Calculated properties

Crystal & Space group & System & Functional & Remark & Result \\
\hline
GaN (gallium nitride) & - & Zn_Ga-V_N, charge +1, spin 1/2, about Cs symmetry, nucleus: Zn with 3 N at 1.95 to 1.96 Å, part of the defect, 3.5 Å from the atom with the most spin & DD-PBE0 on HSE06 geometries & this charge is never the stable one & ⁶⁷Zn quadrupolar coupling constant C_Q 65.9 MHz; net spin within the atom's Voronoi cell 0.088 electrons \\
the reaction CO2* → CO* + O* on Si-terminated ZrSi2(021) (axes c < a < b) & - & - & rev-vdW-DF2 & - & d_TS(C-O), breaking bond 1.77 Å; magnitude of the imaginary frequency at the transition state in the rigid-slab approximation 313 cm^-1; Bader charge on the adsorbate in the transition state (net) -1.97 e; zero-point vibrational energy correction to the forward reaction barrier -0.06 eV \\
H interstitial in 10:1:1 (In:Ga:Zn) amorphous In-Ga-Zn oxide & - & 177-atom model no. 1 & HSE06 + transition-state theory with r2SCAN prefactors & a learned potential made the glass; the activation energy is too high, to judge by measurements & log10 D_0 (cm²/s), q = +1, 100–400 °C -0.7 \\
gas-phase ligand exchange via proton transfer AlH(CH3)2 + CH3CH(CH3)OH → Al(CH3CH(CH3)O)(CH3)2 + H2 & - & - & transition-state theory with Eckart tunneling on r2SCAN-D4//ωB97X-D3(BJ) & the same calculation in ωB97M-V missed its lab check on rates; overstated, as the saddle lies below the reactants & log10(k_∞/cm³ molecule⁻¹ s⁻¹) at 100 °C -9.4; log10(k_∞/cm³ molecule⁻¹ s⁻¹) at 200 °C -9.7; log10(k_∞/cm³ molecule⁻¹ s⁻¹) at 300 °C -10.5; log10(k_∞/cm³ molecule⁻¹ s⁻¹) at 400 °C -11.1 \\
the aqueous cleavage of the Si-Si bond of SiF3-Si(SiH3)(GeH3)2 (a cluster model of SiGe) by water & - & 3 further explicit waters, in pure water, associative path & r2SCAN-D4/SMD//B3LYP-D4 & this method missed its lab check & ΔG of the reactant complex vs. separated reactants (25 °C) 24.2 kJ/mol; free energy of TS1 (Si–O formation with H transfer) relative to the isolated reactants at 25 °C 54.6 kJ/mol; Gibbs free energy of the intermediate (adduct) relative to the separated reactants at 25 °C 3.2 kJ/mol; ΔG‡ of TS2 for Si–Si scission with 2 H transfers at 25 °C, measured from the separated reactants 66.4 kJ/mol; ΔG of the product complex vs. separated reactants (25 °C) -77.5 kJ/mol \\
HfSiO4 (hafnium silicate) & I41/amd, tetragonal & Ti_Hf-Y_Hf, charge 0, spin 1/2, about C1 symmetry, nucleus: Si with 4 O at 1.58 to 1.67 Å, 1.67 Å from the atom with the most spin & DFT-HSE06 & - & net spin within the atom's Voronoi cell -0.004 electrons; l = 0 projected spin population in the atom's PAW sphere -0.002 electrons; site-projected net spin of p character (PAW sphere) -0.005 electrons; d-orbital spin population in the atom's PAW sphere 0.001 electrons \\
alpha-Al2O3 & R-3c & Mg on Al's site next to N on O's site, charge -1, spin 1/2, about C1 symmetry, nucleus: Al with 1 N at 1.86 Å and 5 O at 1.86 to 2.01 Å, 1.86 Å from the atom with the most spin & PBEsol on HSE06 geometries & the isotropic part lacks core polarization & ²⁷Al isotropic hyperfine coupling constant -31.2 MHz; ²⁷Al dipolar hyperfine coupling b (A_∥ = a_iso + 2b) 0.72 MHz \\
gaseous La(NH2)(OiPr)2 & - & name: amidodiisopropoxolanthanum & ωB97M-V without VV10//ωB97X-D3(BJ) & - & dipole moment 2.22 D \\
4H-silicon carbide & P63mc, hexagonal & vanadium-on-Si substitution paired with interstitial H, 4H polytype, charge -1, spin 1/2, on the hexagonal site of Si, about Cs symmetry, nucleus: Si with 4 C at 1.85 to 1.89 Å, 3.09 Å from the atom with the most spin, mean of 2 alike & DD-PBE0 on HSE06 geometries & a mean over unlike nuclei or directions; the isotropic part lacks core polarization & ²⁹Si Fermi contact term -17.0 MHz; A_dip(²⁹Si) (A∥ = A_iso + 2A_dip) -1.14 MHz \\
amorphous Ga-Zn mixed oxide with a molar Ga-to-Zn ratio of 1:5 & - & O atom (neighbours Ga at 1.82 Å (which has 3 O), Zn at 1.92 Å (4 O), Zn at 1.96 Å (4 O); 3.21 Å from the defect) at an O vacancy holding one H (charge 0; as H on metal; the missing O was bonded to 1 Ga and 2 Zn; nearest metals Zn at 1.6 Å, Ga at 1.9 Å, Zn at 1.9 Å, Zn at 3.1 Å and Zn at 3.5 Å) & HSE06 on r2SCAN geometries & not checked against measurements; a learned potential made the glass; it may ionize in a larger cell; this form is never the stable one in HSE06 & isotropic ¹⁷O hyperfine constant a_iso -49.2 MHz; principal ¹⁷O hyperfine coupling constant of smallest magnitude -35.9 MHz; intermediate-magnitude principal value of the ¹⁷O hyperfine tensor -36.5 MHz; largest-magnitude ¹⁷O A-tensor principal component -75.3 MHz \\
isolated W atom on Cu(100) precovered with 1/4 monolayer of O & - & - & r2SCAN+rVV10 & this method missed its lab check on metal adatoms; a lower site may have been missed; the added element's arrangement is assumed; one such structure, met by chance & atomic adsorption energy with respect to the isolated atom, once incorporated into or reconstructing the surface -9.419 eV \\
amorphous Ga-Zn mixed oxide with a molar Ga-to-Zn ratio of 5:1 & - & O atom (of a hydroxyl; neighbours Ga at 1.86 Å (which has 5 O), Ga at 1.94 Å (5 O); H at 0.997 Å; 1.0 Å from the defect) at interstitial H (charge +1; as a hydroxyl; nearest metals Ga at 2.3 Å, Ga at 2.3 Å, Ga at 2.5 Å, Ga at 3.3 Å and Ga at 3.3 Å) & HSE06 on r2SCAN geometries & such values missed their lab check; a learned potential made the glass & ¹⁷O quadrupolar coupling constant C_Q 6.82 MHz; EFG asymmetry parameter η 0.47 \\
hydroxylated rutile SnO2(110) (OH_t 4.7 nm⁻², OH_br 4.7 nm⁻²) & - & adsorbed product of the step OH* + H2S → SH* + H2O, 0.78 nm⁻² coverage & r2SCAN on r2SCAN+rVV10 geometries & the product may have lower forms & ΔVL on adsorption with respect to the adsorbate-free substrate 0.05 eV \\
elementary step C2H5* → CH3CH* + H* on the Si-terminated (210) surface of HfSi (cell with b < c < a) & - & - & r2SCAN+rVV10//rev-vdW-DF2 & the same calculation in rev-vdW-DF2 missed its lab check & energy barrier for the surface reaction from the adsorbed initial state 0.69 eV \\
BPSG oxide with atomic ratios B/Si = 3/14 and P/Si = 2/14 (simulation cell Si28B6P4O75) & - & reaction P-O + HBr → P-Br + H-O of one molecule with one P-O bond, one site selected for low TS energy, d(P–O) = 1.56 Å, ∠P–O–B = 110°, attacked P with 4 O neighbors, leaving O with 1 B and 1 P & r2SCAN+rVV10 & the glass is a bond-switching model; other bonds change too; the highest of 3 saddles; rough, as the saddle's unstable mode wasn't resolved; includes a lasting rearrangement of the glass; a higher saddle may lie on the way & zero-point energy (ZPE) contribution to the transition state energy, referenced to the isolated molecule and the empty glass 0.13 eV \\
amorphous indium gallium zinc oxide with an atomic ratio of In:Ga:Zn = 2:1:2 & - & O atom (bonded to 3 In and 1 Ga; 2.49 Å from the defect) at an O vacancy (charge 0; the missing O was bonded to 2 In and 1 Ga; nearest metals In at 1.5 Å, In at 2.0 Å, Ga at 2.1 Å, Ga at 3.2 Å and Zn at 3.4 Å) & LAK on r2SCAN geometries & such values missed their lab check; a learned potential made the glass & ¹⁷O quadrupolar coupling constant C_Q -2.54 MHz \\